DFT results

PET-OMat-S (machine-learned potential) run on SrNbNO2 (Ima2), As substituting for N, 1 in 6 finished: substitution energy E_sub = 3.0 eV
r2SCAN meta-GGA run on Ag2Al2S3Te (C2, no. 5) finished: average bond length from Ag to its 4 closest atoms = 2.640 Å
r2SCAN+SOC run on BaAuGa2 (Cmcm), (001) surface, 14.4 Å film finished: workfunction = 3.1 eV
PET-MAD-S 1.6 (machine-learned potential) run on CsTlTcFCl5 (Imm2) finished: heat of formation = -1.5 eV/atom
PET-OMat-S (machine-learned potential) run on NbNi3 intermetallic (R-3m, no. 166), (0001)-oriented surface, 12.8 Å thick layer finished: surface energy = 2.0 J/m^2
optB88-vdW run on TiCuAl4 intermetallic (I4/mmm, no. 139), neutral N_i, calculated in a cell of 24 atoms finished: mean density of states in a window of roughly ±0.4 eV centred on E_F = 0.477 states/eV per atom
r2SCAN meta-GGA run on W2Ru5Co intermetallic (Amm2, no. 38) finished: mean density of states in a window of roughly ±0.4 eV centred on E_F = 0.880 states/eV per atom
r2SCAN meta-GGA run on LaCoPdP2 (lanthanum cobalt palladium phosphide) (P4/nmm, no. 129), (110)-oriented surface, 8.2 Å thick layer finished: surface energy = 1.3 J/m^2
r2SCAN+SOC run on Na10SrSn12 intermetallic (I-43m, no. 217), Mg_Na (4-fold site), sublattice concentration 1/20 (remark: doubtful: it includes the strain energy of another functional's geometry) finished: substitution energy E_sub = 0.8 eV
DFT-LDA run on Sr3Ni intermetallic (P6322, no. 182) (remark: doubtful: it includes the strain energy of another functional's geometry) finished: heat of formation = 0.0 eV/atom
r2SCAN+D3(BJ) run on 4H-PbI2 (P63mc, no. 186), 2D slab, 3L finished: electron affinity (EA) = 3.7 eV
PET-OMat-S (machine-learned potential) run on InAl2N3 (indium aluminum nitride) (Cc, no. 9), (010)-oriented surface, 14.6 Å thick layer finished: surface energy = 1.8 J/m^2